{"formula": "pristine RuAl(110)", "case": "surface Ru atom (bonded to 6 Al and 4 Ru, and to N of the adsorbate; 0.2 Å above the adsorbate-free surface's top heavy atom) beside intact adsorbed NMe3, coverage 1.00 per nm²", "xc": "r²SCAN on r²SCAN+rVV10 geometries", "Bader charge of Ru (ground state) [e]": -1.46, "Bader charge of Ru (with the core hole, counting its charge) [e]": -1.33}
{"formula": "bare Ru(0001)", "case": "surface Ru atom (bonded to H and 9 Ru, and to C of the adsorbate; level with the adsorbate-free surface's top heavy atom; one of 4 alike) beside intact adsorbed Pt(MeCp)Me3, coverage 0.99 per nm²", "xc": "r²SCAN on r²SCAN+rVV10 geometries", "remark": "partly dissociated, with a bond stretched by over 18%; at best metastable, as a reacted form is lower", "Bader charge of Ru (ground state) [e]": 0.04, "Bader charge of Ru (with the core hole, counting its charge) [e]": -0.24}